DFT results

CAM-B3LYP run on TaLaCa2O6 (R-3) (remark: without LO-TO splitting) finished: highest-frequency Γ mode without LO–TO splitting = 781 cm-1
r²SCAN run on CuPt-ordered Ga0.5Al0.5As (R3m) (remark: without LO-TO splitting) finished: highest-frequency Γ mode without LO–TO splitting = 364 cm-1
PBEsol run on Ca2AsCl (P4/mmm) (remark: without LO-TO splitting) finished: highest-frequency Γ mode without LO–TO splitting = 220 cm-1
r²SCAN run on GaAlB2Sb4 (Pmm2), +3% biaxial strain in the (001) plane (remark: without LO-TO splitting) finished: highest-frequency Γ mode without LO–TO splitting = 496 cm-1
r²SCAN run on SnZn2Se4 (I-4) (remark: without LO-TO splitting) finished: highest-frequency Γ mode without LO–TO splitting = 242 cm-1
GFN1-xTB (tight binding) run on In3P2As (I-4m2) (remark: without LO-TO splitting) finished: highest-frequency Γ mode without LO–TO splitting = 339 cm-1
PET-OMAD-S (machine-learned potential) run on zircon-type calcium chromate, P = 2.5 GPa (remark: without LO-TO splitting) finished: highest-frequency Γ mode without LO–TO splitting = 939 cm-1
PBEsol run on YLi3P2 (P-3m1) (remark: without LO-TO splitting) finished: highest-frequency Γ mode without LO–TO splitting = 489 cm-1
SevenNet-l3i5 (machine-learned potential) run on LaSrPdAg (Amm2) (remark: without LO-TO splitting) finished: highest-frequency Γ mode without LO–TO splitting = 140 cm-1
MACE-MPA-0 (machine-learned potential) run on ordered Ba0.5Sr0.5Au2 (Immm) (remark: without LO-TO splitting) finished: highest-frequency Γ mode without LO–TO splitting = 111 cm-1
PET-MAD-S 1.6 (machine-learned potential) run on W2Nb2CN3 (P3m1) (remark: without LO-TO splitting) finished: highest-frequency Γ mode without LO–TO splitting = 690 cm-1
PET-OMat-S+D3(BJ) (machine-learned potential) run on stannane (C2/c), P = 3 GPa (remark: without LO-TO splitting) finished: highest-frequency Γ mode without LO–TO splitting = 1907 cm-1
PET-OMat-S (machine-learned potential) run on Ca2N2F (C2/c), +2% biaxial strain in the (001) plane (remark: without LO-TO splitting) finished: highest-frequency Γ mode without LO–TO splitting = 1196 cm-1
r²SCAN run on ordered LiGa0.5Al0.5Se2 (I-42m) (remark: without LO-TO splitting) finished: highest-frequency Γ mode without LO–TO splitting = 401 cm-1
PBEsol run on ZnAg2Au (I-4m2) (remark: without LO-TO splitting) finished: highest-frequency Γ mode without LO–TO splitting = 176 cm-1
MACE-MPA-0 (machine-learned potential) run on CuAgBa2 (R3m) (remark: without LO-TO splitting) finished: highest-frequency Γ mode without LO–TO splitting = 121 cm-1